Computed values

Formula & Space group & Functional & Result \\
\hline
C5H3Ag2N2O5V & P-1 & r2SCAN+rVV10 & E_above_hull 246 meV atom⁻¹; cohesive energy (E$_{coh}$) 5.15 eV/atom; theoretical density 3.71 g/cc \\
Ca(IO3)2·H2O & P21/c & r²SCAN & average Ca Bader charge 1.68 e; average H Bader charge 0.62 e; average I Bader charge 2.68 e; average O Bader charge -1.18 e \\
SrAg$_2$MnV$_2$O$_8$ & C2/c, #15 & r2SCAN+U & G 21.5 GPa; modulus of elasticity 57.5 GPa; Poisson's ratio 0.34; theoretical density 5.18 g/cc; inverse volume compressibility 37.5 GPa; A^U 5.5 \\
LaMg$_2$Zn & Cmcm, #63 & r²SCAN & La-site V$_{zz}$ 7.68 ×10²¹ V/m²; (V$_{xx}$ − V$_{yy}$)/V$_{zz}$ at the La site 0.93; magnitude of the La quadrupole coupling constant 38.3 MHz; highest nuclear quadrupole resonance frequency of lanthanum 7.44 MHz; Mg-site V$_{zz}$ 0.63 ×10²¹ V/m²; (V$_{xx}$ − V$_{yy}$)/V$_{zz}$ at the Mg site 0.49 \\
Ca$_2$GaSn$_2$ & C2/m, #12 & r²SCAN & calculated energy gap including spin-orbit interaction 0.00 eV \\
MgHfPdIn & F-43m & r²SCAN & plasma frequency ω$_p$ 5.09 eV; rms electron group velocity at E$_F$ 7.29 ×10⁵ m/s; ρ$_0$ × λ 14.0 ×10⁻¹⁶ Ω m² \\
cesium tetrabromomercurate & P2$_1$/c, #14 & r2SCAN+rVV10 & number of 5p electrons per cesium atom in filled states 6.0; band center ε_5p − E$_{VBM}$ of occupied Cs states -6.73 eV; number of 5d electrons per mercury atom in filled states 10; band center ε_5d − E$_{VBM}$ of occupied Hg states -5.51 eV; number of 4p electrons per bromine atom in filled states 5.6; band center ε_4p − E$_{VBM}$ of occupied Br states -1.06 eV \\
CuAu$_2$Te$_4$ & C2/m, #12 & r²SCAN & bulk modulus 73 GPa \\